Computed values

monoclinic Sn3CaSe4 (space group Pm)
functional: r²SCAN+rVV10
E_hull: 43 meV per atom
E_coh: 3.83 eV per atom
ρ_calc: 5.50 g/cc
formation enthalpy with spin-orbit coupling: -0.892 eV per atom